Calculated properties

DFT-HSE06 predicts that Cu_{Zn} in zinc orthostannate [No. 91] (Wyckoff 4a site, 6-fold coordinated by O, mean neighbour distance 2.13 Å) (remark: this charge state isn't settled) has a d_min(Cu–O), q = +1 of 1.98 angstrom, an off-centre displacement of the Cu atom at charge +1 of 0.09 angstrom, a d_min(Cu–O), q = 0 of 2.01 angstrom and an off-centre displacement of the Cu atom at charge 0 of 0.06 angstrom.
harmonic transition-state theory on optB88-vdW//rev-vdW-DF2 gives MoNBr* decomposition to MoN* + Br* over Mo/N-terminated β-Mo2N(001) (remark: the same calculation in rev-vdW-DF2 missed its lab check on barriers; the saddle has no imaginary mode on a rigid slab) a decadic logarithm of the forward rate coefficient in s⁻¹ at 200 °C of 5.8, a decadic logarithm of the forward rate coefficient in s⁻¹ at 300 °C of 7.0, a decadic logarithm of the forward rate coefficient in s⁻¹ at 400 °C of 7.8 and a log10 kb (s⁻¹ per site, unit coverages) at 300 °C of 10.3.